crystal, system, theory, remark, Φ (with adsorbate) [eV]
Ru(0001) fully covered with fcc-site H, "intact adsorbed O2, surface concentration Γ = 0.99 nm⁻²", r²SCAN on r²SCAN+rVV10 geometries, "at best metastable, as a reacted form is lower; a bond of the surface opens", 5.29
bare Ir(111), "adsorbed product of the step Me* → CH2* + H* (earlier: Me is adsorbed alone), coverage 0.98 per nm²", r²SCAN on r²SCAN+rVV10 geometries, the product may have lower forms, 5.28
"Mo(110), with half a layer of O in threefold hollows (2×1)", "adsorbed product of the step Ti(NMe2)4 → Ti(NMe2)3* + NMe2*, coverage 0.89 per nm²", r²SCAN on r²SCAN+rVV10 geometries, the product may have lower forms, 3.58